crystal & system & theory & length of the new Ru-Si bond in the product [Å] \\
\hline
low-cristobalite SiO$_{2}$(101) carrying 4.9 Si-H moieties per nm² & reaction Si-H* + RuCp2 → Si-Ru(C5H5)* + CpH (RuCp2 = bis(cyclopentadienyl)ruthenium), 1.63 nm² surface unit cell & r2SCAN+rVV10 & 2.32 \\